Calculated properties

Q: What does rev-vdW-DF2 give for a sheet of InSbGeTe4 in R3m (1 layer)?
A: The electron effective mass is 0.24 m_e.

Task: estimate the rVV10 result for an ultrathin sheet of In3GaSe3S in Pm, no. 6 (1 layer).
Answer: electron effective mass 0.18 m_e